Simulation summary

compound & symmetry & theory & result \\
\hline
monoclinic Ge4SnSi2C & Pm & r2SCAN & average distance from Si to the nearest atom 2.102 Å; average distance from Sn to the nearest atom 2.492 Å \\
Cs2Ag2Si3C & Pmm2 & r2SCAN & average distance from Si to the nearest atom 1.926 Å \\
monoclinic CGe2Pb3Si2 & Cm & r2SCAN & average distance from Si to the nearest atom 2.149 Å; average distance from Pb to the nearest atom 2.372 Å \\